the reaction AlH2(Cp)* → AlH(Cp)* + H* on Al-terminated Al3Ti(110) was studied in rev-vdW-DF2 (remark: this method puts whole depositions too far uphill), where its ΔE_rxn (species adsorbed separately) equals 0.13 eV.
substitutional Co on Ni sites at the Σ3 (112)[1-10] STGB in CsCl-structured NiAl (1.24 solute atoms per nm²) was studied in PBEsol + Landauer transport (remark: the same calculation in r2SCAN missed its lab check on pure metals' clean boundaries; the solute hardly binds there; the solute's site lies off the boundary plane; the functionals differ widely on the added resistance; what a magnetic solute adds depends strongly on the functional; the functionals differ on the solute's moment; may not be converged; its magnetic state is unsure), where its specific resistance, ↑ spin channel only equals 0.635 fΩ m² and its specific resistance, ↓ spin channel only equals 0.635 fΩ m².
An O atom (bonded to 4 In; 2.74 Å from the defect) (the higher in coupling of 2 such) at an O vacancy holding one H (charge +1; as H on metal; the missing O was bonded to 4 In; nearest metals In at 2.2 Å, In at 2.2 Å, In at 2.3 Å, In at 2.3 Å and In at 3.4 Å) in amorphous In-Ga-Zn-O (In:Ga:Zn = 10:1:1) was studied in r²SCAN (remark: such values missed their lab check; a learned potential made the glass), where its C_Q(¹⁷O) equals 2.93 MHz and its ηQ equals 0.73.
Be_Ga in GaInZnO4 (R3m) (ordered model, charge -1) was studied in r²SCAN, where its Be self-force constant along the softest principal axis equals 9.3 eV/Å², its middle eigenvalue of the on-site force-constant matrix of Be equals 9.3 eV/Å² and its largest eigenvalue of the on-site force-constant matrix of Be equals 13.7 eV/Å².
gaseous AlOI (name: iodooxoaluminium) was studied in ωB97X-D3(BJ), where its d(Al–O) equals 1.592 Å, its d(Al–I) equals 2.399 Å and its θ_I-Al-O equals 180 degrees.
Within r2SCAN+rVV10, wurtzite AlN with Zn on 8.33% of the cation sites and Sn on 8.33% of the cation sites (stress-free, one quasi-random Al40Zn4Sn4N48 cell) is found to have an ε11^S (static, ⊥ c) of 8.44 and a static dielectric constant along c at fixed strain of 10.26.
The etch step (*O)SiF3 + CF2(g) → SiF3-CF2-*O (CF2 inserting into the Si-O back bond; once the site has reacted with 1 HF) on hydroxylated α-quartz SiO2(0001) surface with a geminal silanol density of 9.7 OH/nm² (1.44 nm² cell) was studied in RPBE//r2SCAN+rVV10 (remark: r2SCAN+rVV10 missed its lab check on barriers; a higher saddle may lie on the way), where its E(TS) − E(adsorbed state) equals 2.07 eV, its saddle-point energy relative to the separated reactants equals 2.04 eV and its reverse reaction barrier equals 1.88 eV.
Within scalar-relativistic ωB97M-V, a free pair of neutral silicon and rhodium atoms (lowest electronic state found, head-on collision, by centre-of-mass energy) (remark: not checked against measurements) is found to have a minimum internuclear distance at a collision energy of 1 eV of 1.577 Å, a minimum internuclear distance at a collision energy of 3 eV of 1.522 Å, a minimum internuclear distance at a collision energy of 10 eV of 1.397 Å, a minimum internuclear distance at a collision energy of 30 eV of 1.221 Å, a minimum internuclear distance at a collision energy of 100 eV of 0.993 Å and a minimum internuclear distance at a collision energy of 300 eV of 0.765 Å.
polar orthorhombic (Pca21) HfO2 with Ca on 6.25% of the cation sites and compensating vacancies on 3.12% of the O sites ((001) film at +2% biaxial strain, one quasi-random Hf30Ca2O62 cell, single domain, axis 1 the long one and 3 along the polarization as counted from fluorite) was studied in r²SCAN (remark: not checked against measurements), where its second-order elastic constant C11 equals 201 GPa, its second-order elastic constant C22 equals 340 GPa, its second-order elastic constant C33 equals 344 GPa, its second-order elastic constant C23 equals 100 GPa, its second-order elastic constant C13 equals 55 GPa and its second-order elastic constant C12 equals 54 GPa.
V_O defect in the interface region of a-SiO2 on a-InGaZnO4, interface model 2 (1.2 Å into the amorphous InGaZnO4 from interface 1, total charge 0, reaction: the O vacancy + H2 → 2 H on its cations) was studied in r2SCAN+rVV10 (remark: one path at one site in one model; the products have a lower arrangement; not checked against measurements), where its Ea,rev equals 0.79 eV and its reaction energy, ΔE equals 0.34 eV.
P_Hf in ferroelectric orthorhombic HfO2 was studied in HSE, where its dNN(P–O) at q = +1 equals 1.54 Å, its magnitude of the P displacement from its lattice site for defect charge +1 equals 0.76 Å, its dNN(P–O) at q = -1 equals 1.64 Å and its magnitude of the P displacement from its lattice site for defect charge -1 equals 0.58 Å.
Within r2SCAN+rVV10//rev-vdW-DF2, the reaction 2 RuH2(PF3)4(g) + 3/2 Si2H6(g) → Ru2Si3(s) + 8 PF3(g) + 13/2 H2(g) (remark: this method missed its lab check, putting depositions too far uphill) is found to have an electronic energy of reaction of 2.51 eV, a Gibbs reaction energy at 200 °C, all gases at 1 bar each of -5.29 eV, a Gibbs reaction energy at 300 °C, all gases at 1 bar each of -6.76 eV and a Gibbs reaction energy at 400 °C, all gases at 1 bar each of -8.21 eV.